Simulation summary

We ran r²SCAN with independent particles and HSE06's gap on MgSb2O6 (space group P42/mnm) (gap: HSE06, wavelength: 589, thickness: 500) and found that its polarization anisotropy of the absorption onset is 0.86 eV, its α at λ = 589 nm is 0.00 per μm, its photovoltaic efficiency limit for an absorber thickness of 500 nm is 0.1 %, its ε<sub>∞</sub> (IPA) is 3.58 and its Abbe number is 36.6. When Cu<sub>2</sub>SiSe<sub>3</sub> (space group Cc) (gap: own, wavelength: 589, thickness: 500) is calculated with r²SCAN with independent particles and r²SCANh's gap, the polarization anisotropy of the absorption onset is 0.18 eV, the α at λ = 589 nm is 11.15 per μm, the photovoltaic efficiency limit for an absorber thickness of 500 nm is 30.2 % and the ε<sub>∞</sub> (IPA) is 8.87. When K2AgRhI6 (space group P-3m1) is calculated with r²SCAN+rVV10 with independent particles and HSE06's gap, the polarization anisotropy of the absorption onset is 0.51 eV, the ε<sub>∞</sub> (IPA) is 4.97, the photovoltaic efficiency limit for an absorber thickness of 500 nm is 22.9 % and the α at λ = 589 nm is 2.89 per μm. We ran r²SCAN+rVV10 with independent particles and HSE06's gap on In4Sb2S9 (space group P-3c1) and found that its polarization anisotropy of the absorption onset is 0.18 eV, its ε<sub>∞</sub> (IPA) is 9.90, its photovoltaic efficiency limit for an absorber thickness of 500 nm is 27.8 % and its α at λ = 589 nm is 12.09 per μm. We ran r²SCAN+U with independent particles and r²SCAN+U's gap on Cu<sub>3</sub>Mo<sub>2</sub>O<sub>9</sub> (space group Pnma) and found that its polarization anisotropy of the absorption onset is 0.08 eV, its ε<sub>∞</sub> (IPA) is 4.77 and its α at λ = 589 nm is 0.00 per μm. We ran r²SCAN with independent particles and HSE06's gap on AlGeO<sub>3</sub> (space group P-31m) (gap: HSE06, wavelength: 171, thickness: 500) and found that its polarization anisotropy of the absorption onset is 0.81 eV, its α at λ = 171 nm is 45.33 per μm, its photovoltaic efficiency limit for an absorber thickness of 500 nm is 0.0 %, its ε<sub>∞</sub> (IPA) is 3.18 and its Abbe number is 42.5. When BiCd<sub>2</sub>O<sub>2</sub>(AsO<sub>4</sub>) (space group Cmc2<sub>1</sub>) (gap: own, wavelength: 589, thickness: 500) is calculated with r²SCAN with independent particles and r²SCAN's gap, the polarization anisotropy of the absorption onset is 0.66 eV, the α at λ = 589 nm is 0.00 per μm, the photovoltaic efficiency limit for an absorber thickness of 500 nm is 3.9 %, the ε<sub>∞</sub> (IPA) is 4.38 and the Abbe number is 16.8. When KAlTe<sub>2</sub> (space group I4/mcm) (gap: HSE06, wavelength: 589, thickness: 500) is calculated with r²SCAN with independent particles and HSE06's gap, the polarization anisotropy of the absorption onset is 0.17 eV, the α at λ = 589 nm is 0.00 per μm, the photovoltaic efficiency limit for an absorber thickness of 500 nm is 2.1 % and the ε<sub>∞</sub> (IPA) is 5.43. When CuHgInTe<sub>3</sub> (space group Cc) is calculated with r²SCAN with independent particles and HSE06's gap, the polarization anisotropy of the absorption onset is 0.10 eV, the ε<sub>∞</sub> (IPA) is 10.76, the photovoltaic efficiency limit for an absorber thickness of 500 nm is 22.8 % and the α at λ = 589 nm is 16.80 per μm. We ran r²SCAN with independent particles and HSE06's gap on Hg2Nb2O7 (space group Fd-3m) (gap: HSE06, wavelength: 589, thickness: 500) and found that its polarization anisotropy of the absorption onset is 0.00 eV, its α at λ = 589 nm is 0.00 per μm, its photovoltaic efficiency limit for an absorber thickness of 500 nm is 6.3 % and its ε<sub>∞</sub> (IPA) is 5.90. When Li<sub>7</sub>Cu<sub>2</sub>N<sub>3</sub> (space group R-3m) is calculated with r²SCAN+rVV10 with independent particles and HSE06's gap, the polarization anisotropy of the absorption onset is 0.39 eV, the ε<sub>∞</sub> (IPA) is 6.42, the photovoltaic efficiency limit for an absorber thickness of 500 nm is 14.8 % and the α at λ = 589 nm is 13.40 per μm. We ran r²SCAN+rVV10 with independent particles and HSE06's gap on wurtz-stannite Cu<sub>2</sub>ZnSiS<sub>4</sub> (gap: HSE06, wavelength: 1550, thickness: 500) and found that its polarization anisotropy of the absorption onset is 0.24 eV, its α at λ = 1550 nm is 0.00 per μm, its photovoltaic efficiency limit for an absorber thickness of 500 nm is 5.2 % and its ε<sub>∞</sub> (IPA) is 6.27. We ran r²SCAN+U with independent particles and HSE06's gap on SrV2O5 (space group Pmmn) (gap: HSE06, wavelength: 319, thickness: 500) and found that its polarization anisotropy of the absorption onset is 0.46 eV, its α at λ = 319 nm is 17.39 per μm, its photovoltaic efficiency limit for an absorber thickness of 500 nm is 1.9 %, its ε<sub>∞</sub> (IPA) is 3.91 and its Abbe number is 24.2. When Hg2CdTe2S (space group Cmc21) is calculated with r²SCAN with independent particles and HSE06's gap, the polarization anisotropy of the absorption onset is 0.16 eV, the ε<sub>∞</sub> (IPA) is 8.88, the photovoltaic efficiency limit for an absorber thickness of 500 nm is 23.3 % and the α at λ = 589 nm is 8.14 per μm. We ran r²SCAN+U with independent particles and r²SCAN+U's gap on NiV<sub>2</sub>O<sub>4</sub>(SeO<sub>3</sub>)<sub>2</sub> (space group P-1) (gap: own, wavelength: 496, thickness: 200) and found that its polarization anisotropy of the absorption onset is 0.15 eV, its α at λ = 496 nm is 1.42 per μm, its photovoltaic efficiency limit for an absorber thickness of 200 nm is 11.2 % and its ε<sub>∞</sub> (IPA) is 5.71. We ran r²SCAN with independent particles and HSE06's gap on Sr2YNbO6 (space group P21/c) (gap: HSE06, wavelength: 589, thickness: 500) and found that its polarization anisotropy of the absorption onset is 0.03 eV, its α at λ = 589 nm is 0.00 per μm, its photovoltaic efficiency limit for an absorber thickness of 500 nm is 0.0 %, its ε<sub>∞</sub> (IPA) is 4.01 and its Abbe number is 32.4. We ran r²SCAN with independent particles and r²SCAN's gap on Tl2VF5 (space group P4/mmm) (gap: own, wavelength: 193, thickness: 500) and found that its polarization anisotropy of the absorption onset is 0.58 eV, its α at λ = 193 nm is 46.46 per μm, its photovoltaic efficiency limit for an absorber thickness of 500 nm is 2.4 % and its ε<sub>∞</sub> (IPA) is 3.15. We ran r²SCAN with independent particles and r²SCANh's gap on Ag<sub>2</sub>Ta<sub>4</sub>O<sub>11</sub> (space group R-3c) (gap: own, wavelength: 589, thickness: 500) and found that its polarization anisotropy of the absorption onset is 0.07 eV, its α at λ = 589 nm is 0.00 per μm, its photovoltaic efficiency limit for an absorber thickness of 500 nm is 0.0 %, its ε<sub>∞</sub> (IPA) is 5.03 and its Abbe number is 23.1. When inverse spinel NiFe<sub>2</sub>O<sub>4</sub> (space group Imma) is calculated with r²SCAN+U with independent particles and r²SCAN+U's gap, the polarization anisotropy of the absorption onset is 0.07 eV, the ε<sub>∞</sub> (IPA) is 5.61, the α at λ = 589 nm is 0.00 per μm and the photovoltaic efficiency limit for an absorber thickness of 50 nm is 5.1 %. Experimentally, NiFe2O4 (spinel, Fd-3m) has an electronic permittivity of 7 (at 5000 nm, real part at about 5 um, above lattice modes, infrared optical constants). When Cd<sub>2</sub>SiO<sub>4</sub> (space group Pnma) (gap: HSE06, wavelength: 420, thickness: 500) is calculated with r²SCAN with independent particles and HSE06's gap, the polarization anisotropy of the absorption onset is 0.04 eV, the α at λ = 420 nm is 0.00 per μm, the photovoltaic efficiency limit for an absorber thickness of 500 nm is 0.0 %, the ε<sub>∞</sub> (IPA) is 2.91 and the Abbe number is 32.4. We ran r²SCAN with independent particles and HSE06's gap on CsSb<sub>2</sub>S<sub>4</sub> (space group P-1) and found that its polarization anisotropy of the absorption onset is 0.25 eV, its ε<sub>∞</sub> (IPA) is 7.83, its photovoltaic efficiency limit for an absorber thickness of 500 nm is 11.8 % and its α at λ = 589 nm is 0.00 per μm. When Ca<sub>3</sub>(BO<sub>3</sub>)<sub>2</sub> (space group R-3c) (gap: HSE06, wavelength: 589, thickness: 500) is calculated with r²SCAN with independent particles and HSE06's gap, the polarization anisotropy of the absorption onset is 0.27 eV, the α at λ = 589 nm is 0.00 per μm, the photovoltaic efficiency limit for an absorber thickness of 500 nm is 0.0 %, the ε<sub>∞</sub> (IPA) is 2.93 and the Abbe number is 63.9. When Zn<sub>2</sub>GeSe<sub>4</sub> (space group I-42m) is calculated with r²SCAN with independent particles and HSE06's gap, the polarization anisotropy of the absorption onset is 0.07 eV and the ε<sub>∞</sub> (IPA) is 6.51. When pyrochlore Sc<sub>2</sub>Ge<sub>2</sub>O<sub>7</sub> (gap: own, wavelength: 193, thickness: 500) is calculated with r²SCAN with independent particles and r²SCAN0's gap, the polarization anisotropy of the absorption onset is 0.00 eV, the α at λ = 193 nm is 0.00 per μm, the photovoltaic efficiency limit for an absorber thickness of 500 nm is 0.0 %, the ε<sub>∞</sub> (IPA) is 3.67 and the Abbe number is 60.4.